Calculated properties

Compound  Space group  Theory  E_form [eV atom⁻¹]
Ba₃Er₄O₉  No. 155  r²SCAN  -3.53